DFT results

Task: estimate the r2SCAN result for BaMo3O3N2 in Pmna.
Answer: shear modulus G 137 GPa and Young's modulus E 343 GPa

Q: What does r2SCAN give for jadeite-type NaAlGe2O6 in C2/c?
A: The shear modulus G is 62.9 GPa and the Young's modulus E is 159 GPa.

Task: estimate the r²SCAN+rVV10 result for MoSi3N4F4 in P-3.
Answer: shear modulus G 37 GPa and Young's modulus E 93 GPa

Task: estimate the r2SCAN result for ThCoRuB2 in C2/c.
Answer: shear modulus G 50 GPa and Young's modulus E 139 GPa

Task: estimate the r2SCAN result for MgZrCu2 in P4/mmm (no spin).
Answer: shear modulus G 45 GPa and Young's modulus E 119 GPa

Q: What does PBE give for VCoSi in Pnma?
A: The shear modulus G is 114 GPa and the Young's modulus E is 290 GPa.

Task: estimate the r2SCAN result for SrAlSn in P6_3/mmc.
Answer: shear modulus G 31 GPa and Young's modulus E 75 GPa

Task: estimate the r²SCAN+rVV10 result for Sm2ZrN2S2 in R-3m.
Answer: shear modulus G 29 GPa and Young's modulus E 75 GPa

Task: estimate the r²SCAN+rVV10 result for tetragonal thallium indium selenide.
Answer: shear modulus G 16 GPa and Young's modulus E 42 GPa

Q: What does r²SCAN+rVV10 give for Ag3Tl3P2 in R-3m?
A: The shear modulus G is 8.9 GPa and the Young's modulus E is 25 GPa.

Task: estimate the PBE result for Sm2Ti2O5S2 in I4/mmm.
Answer: shear modulus G 59 GPa and Young's modulus E 153 GPa

Q: What does r²SCAN+U give for MnAs2O6 in P-31m?
A: The shear modulus G is 76 GPa and the Young's modulus E is 196 GPa.

Task: estimate the r2SCAN result for Li2CoNi3Ge2 in P-4m2.
Answer: shear modulus G 70 GPa and Young's modulus E 181 GPa

Task: estimate the r²SCAN+rVV10 result for CaAgAs in P-62m.
Answer: shear modulus G 43 GPa and Young's modulus E 106 GPa

Q: What does r2SCAN give for Ca2EuUN4 in I4/mmm?
A: The shear modulus G is 81 GPa and the Young's modulus E is 200 GPa.

Q: What does PBE give for GdTiN2 in R-3m?
A: The shear modulus G is 135.9 GPa and the Young's modulus E is 332 GPa.